Simulation summary

According to r²SCAN+SOC, Ta substituting for Zr (8-fold site) in Zr5GaSn3 (space group P63/mcm) (1 in 20) has a substitutional energy of 0.98 eV.

According to r²SCAN+rVV10, an iron-for-platinum substitution in tetragonal Pt4Ru5 (space group #139) (1/12 substitution) has an electronic density of states near the Fermi level (within about 0.4 eV) of 0.901 states/eV per atom, a spin polarization around the Fermi energy of 0.37 %, a total spin magnetic moment of the cell of 1.552 μ_B and a largest atomic spin magnetic moment of 3.162 μ_B.

According to rVV10, monoclinic NbSSe7W3 (space group #6) has an electronic density of states near the Fermi level (within about 0.4 eV) of 0.375 states/eV per atom.

According to HSE06, a neutral Nb vacancy (site 1 of 2) in Nb6O (space group C2/m) (28-atom cell) has an electronic density of states near the Fermi level (within about 0.4 eV) of 0.633 states/eV per atom.

At the r2SCAN level, the (11-20) surface of MoPd3 (space group R-3m) (6.9 Å film) shows a work function Φ of 4.43 eV.

According to r2SCAN, hexagonal BiK2Rb(11-20) surface (space group #187) (film thickness 12.4 Å) has a calculated band gap Eg of 0.29 eV.

According to HSE06, monoclinic Al2C3Nb2 (space group #12) has a calculated band gap Eg of 0.00 eV.

According to SevenNet-0 (machine-learned potential), tetragonal N2OZr2(101) surface (space group #139) (film thickness 3.8 Å) has a γ_surf of 0.77 J/m^2.